Computed values

Fe<sub>4</sub>TiSi<sub>3</sub> (space group P4/mmm), neutral Si antisite on the Ti site (SiTi), 32-atom cell, μ<sub>i</sub> = μ<sub>i</sub>(pure element)
functional: DFT (PBEsol)
defect formation energy: 0.8 eV

Rb<sub>2</sub>IrO<sub>2</sub>F<sub>4</sub> (space group C2/m), (110) surface, film thickness 20.7 Å
functional: hybrid DFT (HSE06)
net moment: 0.1 μB/atom